- BeSnPAs in I2₁2₁2₁, no. 24: HSE06 theoretical bandgap 1.4 eV